RbVBr6 (C2/m) was studied in N12 (remark: without LO-TO splitting), where its top zone-centre optical mode equals 234 1/cm. Within GFN1-xTB (tight binding), Pb4MgTeSe4 (I4/m) (on the lattice of Pb4CdTeSe4) (remark: without LO-TO splitting) is found to have a top zone-centre optical mode of 177 1/cm. Y2ScInN4 (I4/mmm) was studied in PBEsol (remark: without LO-TO splitting), where its top zone-centre optical mode equals 522 1/cm. In experiments on unstrained SnO2 (rutile, P42/mnm), the highest zone-centre phonon is 776 cm⁻¹ (B2g Raman). Within rigid-ion Morse (force field), SnO2 (Pbca, #61) (biaxially strained by +1% in the (001) plane) (remark: doubtful: this method may have relaxed the cell to another structure than the given one; without LO-TO splitting) is found to have a top zone-centre optical mode of 813 1/cm. Pb3SSe2 (P-3m1, #164) was studied in r2SCAN (remark: without LO-TO splitting), where its top zone-centre optical mode equals 203 1/cm. BaAgAuS2 (Cmme, #67) was studied in PET-OMAD-S (machine-learned potential) (remark: without LO-TO splitting), where its top zone-centre optical mode equals 337 1/cm. Within PET-OMAD-S (machine-learned potential), Mo3AlGa2Sb3 (Fmm2, #42) (ε_biax = -2.4% in the (100) plane, all other strains zero) (remark: without LO-TO splitting) is found to have a top zone-centre optical mode of 353 1/cm. ScIrGa5 (P4/mmm) was studied in HSE06 (remark: without LO-TO splitting), where its top zone-centre optical mode equals 259 1/cm. Within PBEsol, VRh (Pm-3m, #221) (remark: without LO-TO splitting) is found to have a top zone-centre optical mode of 162 1/cm. Within PET-MAD-S 1.6 (machine-learned potential), RbK2H2F (I4/mmm, #139) (remark: without LO-TO splitting) is found to have a top zone-centre optical mode of 760 1/cm. Within r2SCAN, Ti2V3Mn (R-3m, #166) (remark: without LO-TO splitting) is found to have a top zone-centre optical mode of 374 1/cm. LiNbO3-type ZnSnO3 (biaxially strained by +3% in the (11-20) plane) was studied in PBEsol (remark: without LO-TO splitting), where its top zone-centre optical mode equals 640 1/cm.